[r2SCAN+rVV10] bismuth niobium oxide (Bi5Nb3O15) (Pnc2), (010) facet, outermost layer O, subsurface half a plane of O and O: perpendicular relaxation of the outermost oxygen atoms away from the slab's central plane = -0.26 Å
[r2SCAN with HSE06 band edges] BiGaTeO6 (P312), Sn on the Bi site (Sn_Bi) (remark: further charges may be stable): transition level ε(+1/-1) measured from the VBM = 2.03 eV, transition level ε(+1/-1) measured down from the CBM = 1.56 eV
[r2SCAN] intermetallic PtZn2Al6 (Immm), (100) facet, outermost layer PtZn2Al6, subsurface PtZn2Al6: surface energy σ = 1.3 J m⁻²
[r2SCAN] CaGa4 (C2/m), (001) surface, ending in Ga over 2 Ga: WF = 4.1 eV
[r2SCAN] Pb2O(CO3) (P212121), neutral C vacancy, C-rich: energy of formation = 6.3 eV
[r2SCAN] Ce2O2Te (I4/mmm), (103) surface, ending in O over Ce: perpendicular relaxation of the outermost oxygen atoms away from the slab's central plane = -0.08 Å
[r2SCAN+rVV10 with HSE06 band edges] Ba3Sn2P4 (P21/c), Ba vacancy, site 4e at 0.23 0.06 0.55 (remark: further charges may be stable): transition level ε(0/-2) measured from the VBM = 0.34 eV, transition level ε(0/-2) measured down from the CBM = 1.01 eV
[r2SCAN+rVV10 with HSE06 band edges] Ba3ThSe5S2 (Imm2), F on the S site (F_S): number of unpaired electrons (q = +1) = 0.00, number of unpaired electrons (q = 0) = 1, number of unpaired electrons (q = -1) = 0.00
[r2SCAN+rVV10 with HSE06 band edges] β-TeO2 (Pbca), Nb on Te's site (remark: further charges may be stable): no-phonon line energy for hole trapping by the defect in charge state -1 = 2.21 eV, reorganization energy for hole capture by the q = -1 defect = 0.78 eV, mean energy of the phonons coupled to hole capture by a centre of charge -1 = 52 meV, lower bound on the electron–phonon coupling strength (Huang–Rhys S) for hole capture at defect charge -1 = 15.0, classical barrier for nonradiative hole capture in charge state -1 = 0.65 eV, emission maximum assuming radiative hole capture by a center of charge -1 = 1.43 eV
[r2SCAN] Heusler Co2FeGe, gallium dissolved at low concentration (remark: it replaces Ge; with a chemical potential of -0.39 eV for the replaced atom): E_sol relative to the pure solute element = -0.82 eV
[r2SCAN with HSE06 band edges] Nd(SO4)(OH) (P21/c), Nd monovacancy (V_Nd), under the most favorable growth conditions for the defect: E_form (EF at midgap) = 1.36 eV
[r2SCAN with HSE06 band edges] half-Heusler ScNiSb, C on the Sb site (C_Sb), under the most favorable growth conditions for the defect: E_form (EF at midgap) = 3.76 eV
[r2SCAN] L10 CoPt, arsenic dissolved at low concentration (remark: it replaces Co): solution energy referenced to the solute chemical potential at saturation = 0.94 eV, solute-induced volume change = 6.1 Å³ per solute atom
[r2SCAN+rVV10] potassium thallium mercury sulfide (KTlHgS2) (P2/c): E_hull = 78 meV/atom, cohesive energy per atom = 2.65 eV atom⁻¹, mass per unit volume = 5.54 g/cm³, DFT+SOC formation energy = -0.604 eV atom⁻¹
[r2SCAN+rVV10] Na4CP2O7·2H2O (P-4), neutral P monovacancy (V_P), phosphorus-rich environment: formation energy before geometry optimization = 14.24 eV, net moment change = 1 Bohr magnetons
[r2SCAN] barium gallium silicide (Ba3Ga4Si2) (C2/m), (20-1) facet, outermost layer Ga, subsurface Ba: WF = 3.3 eV